| formula | symmetry | case | theory | result |
|---|---|---|---|---|
| 4H-SiC | - | vanadium dopant on a Si site paired with a F dopant on a C site, 4H polytype, charge -1, spin 3/2, on the hexagonal site of Si and the quasi-cubic site of C, about Cs symmetry, nucleus: C with 4 Si at 1.88 to 1.93 Å, 3.45 Å from the atom with the most spin, mean of 2 alike | DD-PBE0 on HSE06 geometries | A$_{iso}$(¹³C) 11.6 MHz; dipolar part of the ¹³C hyperfine interaction, (A∥ − A$_{iso}$)/2 1.45 MHz; Voronoi spin population of the atom 0.045 electrons |
| cubic C | Fd$\bar{3}$m | H$_\text{i}$–Mg$_\text{C}$ complex, charge +1, spin 1, about C3v symmetry, nucleus: C with 4 C at 1.52 to 1.55 Å, 2.28 Å from the atom with the most spin, mean of 6 alike | DFT-HSE06 | A$_{iso}$(¹³C) 13.4 MHz; dipolar part of the ¹³C hyperfine interaction, (A∥ − A$_{iso}$)/2 2.77 MHz; Voronoi spin population of the atom 0.039 electrons; s-orbital spin population in the atom's PAW sphere 0.004 electrons; integrated p spin density inside the atomic PAW sphere 0.026 electrons |